Computed values

Sr<sub>6</sub>Sb<sub>3</sub>O<sub>2</sub>, (101) film, film thickness ~15 Å, plane indexed on the ordered lattice | r2SCAN | electron work function 3.1 eV
PdCoGe<sub>2</sub>Si<sub>2</sub> (space group R3m, #160), (11-20) facet, d<sub>slab</sub> = 7.9 Å | HSEsol | electron work function 5.0 eV